HSE predicts that BaBF<sub>5</sub> [Pmn2<sub>1</sub>] ((001) biaxial strain, ε = +0.5%) has a longest B–neighbour distance in the first coordination sphere of 1.415 Å.
GGA-PBEsol gives B3P2As [Pmm2] (at 4 GPa) a longest B–neighbour distance in the first coordination sphere of 2.042 Å and a volume change of -2.362 %.
r²SCAN gives TiVB2 [Pmc21] (at 10 GPa) a longest B–neighbour distance in the first coordination sphere of 1.770 Å and a volume change of -3.732 %.
GGA-PBEsol predicts that MnB [Cmcm] ((001) biaxial strain, ε = +2%) has a longest B–neighbour distance in the first coordination sphere of 1.796 Å and a relative change in the (001) interplanar spacing of -1.366 %.
r²SCAN gives SrIr<sub>2</sub>B<sub>2</sub> [Fddd] a longest B–neighbour distance in the first coordination sphere of 2.161 Å.
r²SCAN predicts that CrB-type VB [Cmcm] (uniaxially strained by -2.25% along [100]) has a longest B–neighbour distance in the first coordination sphere of 1.793 Å and a strain averaged over the two transverse directions of 0.447 %.
r²SCAN gives Ti<sub>3</sub>SiB [Cmcm] (at 4 gigapascals) a longest B–neighbour distance in the first coordination sphere of 2.196 Å and a volume change of -2.531 %.